formula	method	conduction band lineup (second layer measured from the first layer) [eV]	valence band lineup (first layer measured from the second layer) [eV]	computed energy gap of the first layer [eV]	computed energy gap of the second layer [eV]
Ge0.09375Si0.90625/Si0.15625Ge0.78125Sn0.0625 (substrate: Si0.5Ge0.5(001))	HSE06 with spin–orbit coupling	0.494	-0.700	0.819	0.614
Al0.75Ga0.25As0.0625Sb0.9375/In0.1875Al0.5625Ga0.25As0.5625Sb0.4375 (substrate: InAs(110))	HSE06 with spin–orbit coupling	-0.586	0.157	1.360	0.932